| compound | space group | functional | D(E) averaged from about 0.4 eV below to about 0.4 eV above E_F [states/eV per atom] |
|---|---|---|---|
| Ni4Si | I4/m | v2-sregTM | 1.174 |